{"formula": "amorphous SiO₂ with 4.1 OH per 100 Å² of surface", "case": "bis(ethylcyclopentadienyl)ruthenium adsorbed on a full inhibitor layer of hexamethyldisilazane (bound by SiMe3(NHSiMe3) + H* → SiC3H9* + SiC3H11N; 2.8 per nm²), less one molecule per cell,, in-plane cell area 1.45 nm²", "xc": "rev-vdW-DF2//r²SCAN+rVV10", "remark": "not checked against measurements; one patch of a glass that a learned potential made; the slab has a lower form", "E_ads of the molecule (negative = bound) [eV]": -0.66}
{"formula": "bare tungsten(110)", "case": "pentakis(dimethylamido)tantalum adsorbed on a full inhibitor layer of acetic acid (bound by AcOH → C2H3O2* + ½ H2; 7.4 per nm²), in-plane cell area 1.48 nm²", "xc": "optB88-vdW//r²SCAN+rVV10", "remark": "not checked against measurements", "E_ads of the molecule (negative = bound) [eV]": -0.84}
{"formula": "bare ruthenium(0001)", "case": "bis(2,4-dimethylpentadienyl)ruthenium adsorbed on a full inhibitor layer of (dimethylamino)trimethylsilane (bound by SiMe3(NMe2) → SiC5H14N* + ½ H2; 1.9 per nm²), in-plane cell area 1.57 nm²", "xc": "r²SCAN+rVV10", "remark": "not checked against measurements", "E_ads of the molecule (negative = bound) [eV]": -0.33}
{"formula": "a-Si₃N₄ slab terminated by NH₂ (4.3 nm⁻²) and NH (4.3 nm⁻²)", "case": "HCOOH adsorbed, in-plane cell area 1.16 nm²", "xc": "HSE06-D3(BJ)//r²SCAN+rVV10", "remark": "not checked against measurements; one patch of a glass that a learned potential made; the slab has a lower form", "E_ads of the molecule (negative = bound) [eV]": -1.04}